At the rev-vdW-DF2 level, the reaction Ru(EtCp)2* → Ru(EtCp)* + (EtCp)* on Ru(10-15) precovered with 5.9 O per nm² (1.69 nm² cell) (remark: the layer rearranges into a higher form than its reference, and a lower one may exist; the search may have missed a lower arrangement of the layer) shows a Ru-C bond length in the transition state (breaking bond) of 2.97 Å, an abs(ν_imag) at the TS, rigid slab of 70 cm^-1, a transition-state net Bader charge of the adsorbate of 0.22 e and a ZPE correction to the forward barrier of 0.00 eV.

According to rev-vdW-DF2, the reaction Ru(acac)2(CO)* → Ru(acac)2* + CO* on Al/Ru-terminated RuAl(110) (acac: acetylacetonate) (remark: the barrier may be too low, as DFT didn't follow the whole path) has a Ru-C bond length in the transition state (breaking bond) of 3.23 Å, an abs(ν_imag) at the TS, rigid slab of 140 cm^-1, a transition-state net Bader charge of the adsorbate of -2.56 e and a ZPE correction to the forward barrier of 0.01 eV.